Simulation summary

CaMn2Sb2 (space group P-3m1), start: r²SCAN by spin-polarised G0W0 from r²SCAN => E(lowest empty d) − E_CBM (G0W0, r2SCAN starting point) 0.00 eV